Within HSE, a freestanding sheet of Bi1 Ge1 Sc1 Te4 (+0.75% biaxial strain in its plane) (remark: doubtful) is found to have an ionization potential (IP) of 6.23 eV.
Within GGA-PBEsol, a freestanding sheet of Se3 Zr1 (+1.2% biaxial strain in its plane) is found to have an ionization potential (IP) of 5.33 eV.
Within HSE12s, a sheet of GeBi2Se4 (remark: doubtful) is found to have an ionization potential (IP) of 5.14 eV.
Within GGA-PBEsol, a sheet of Sb4SSeTe4 (-1% uniaxial strain along a shortest lattice vector) (remark: doubtful) is found to have an ionization potential (IP) of 4.88 eV.
Within GGA-PBEsol, a freestanding sheet of Hf1 S6 Sn2 is found to have an ionization potential (IP) of 6.59 eV.
Within r²SCAN, a sheet of WMoO6 (-0.8% biaxial strain in its plane) (remark: doubtful) is found to have an ionization potential (IP) of 8.50 eV.
A freestanding sheet of Se1 Sn2 Te1 (+1% biaxial strain in its plane) was studied in HSE, where its ionization potential (IP) equals 4.62 eV.
A freestanding sheet of Hf1 S2 was studied in HSE, where its ionization potential (IP) equals 6.99 eV.
Within r²SCAN, a freestanding sheet of Ga2 In1 Se2 Te1 (remark: doubtful) is found to have an ionization potential (IP) of 5.49 eV.
A sheet of CdPb5O6 was studied in GGA-PBEsol (remark: doubtful), where its ionization potential (IP) equals 4.58 eV.
A freestanding sheet of Mo2 S2 Se1 Te1 was studied in WC+SOC (remark: doubtful), where its ionization potential (IP) equals 5.63 eV.
A freestanding sheet of Al2 Br3 P3 Si2 was studied in r²SCAN (remark: doubtful), where its ionization potential (IP) equals 6.34 eV.
A freestanding sheet of Cl1 Cr1 O1 (+1% uniaxial strain in its plane, at right angles to a shortest lattice vector, other dimensions held) was studied in r²SCAN, where its ionization potential (IP) equals 6.58 eV.
Within N12-SX, a freestanding sheet of Br3 In2 P3 Si2 (remark: doubtful) is found to have an ionization potential (IP) of 6.15 eV.
A sheet of InSe (+1.6% uniaxial strain along a shortest lattice vector, other dimensions held) was studied in PBEsol+D3(BJ), where its ionization potential (IP) equals 6.02 eV.
Within HSE, a sheet of AgF (-2% biaxial strain in its plane) is found to have an ionization potential (IP) of 7.29 eV.